Computed values

## SiO2(101) (α-cristobalite, 4.9 single silanols/nm²), band of the antisymmetric In-C stretch of CH3 bonded to In (one mode per cell) at the reacting site after the step O-H* + InMe3 → O-InMe2* + CH4, computational cell 1.6 nm² in area
GGA-PBEsol results
remark: such values missed their lab check in r2SCAN+rVV10; the product may have lower forms
harmonic vibrational frequency: 535 cm⁻¹

## amorphous InGaZnO4, O atom (bonded to 3 In, 1 Ga and 1 Zn; to 2 In, 1 Ga and 1 Zn without the defect; 3.92 Å from the defect) at interstitial H (charge -1; as a hydroxyl; nearest metals Zn at 2.6 Å, Ga at 2.7 Å, In at 2.7 Å, Zn at 2.8 Å and Ga at 2.8 Å)
LAK on r2SCAN geometries results
remark: such values missed their lab check; a learned potential made the glass; metals trap two of the electrons, and in HSE06 such forms are almost never as stable as charge +1
¹⁷O quadrupolar coupling constant C_Q: -2.75 MHz